compound & symmetry & case & method & remark & adsorption energy per F atom (against ½ F2, negative if bound, without zero-point energy) [eV] \\
\hline
silver (Ag) & Fm$\bar{3}$m & free-standing 0.71 nm thick (111) film, 3 atomic layers thick, top surface covered by an ordered fluorine overlayer at 6.9 atoms nm⁻² & PBEsol on rescaled r2SCAN geometries & not checked against measurements & -2.36 \\
niobium arsenide (NbAs) & I4$_1$md & free-standing 1.13 nm thick (112) film, 10 atomic planes, different top and bottom terminations (top: Nb), ordered array of 3.2 F adatoms per nm² on the upper surface & RPBE on rescaled r2SCAN geometries & not checked against measurements & -4.37 \\
cobalt (Co) & P6$_3$/mmc & free-standing 1.19 nm thick (0001) film, 6 atomic layers thick, top surface covered by an ordered fluorine overlayer at 9.6 atoms nm⁻² & DFT (PBEsol) & not checked against measurements & -3.07 \\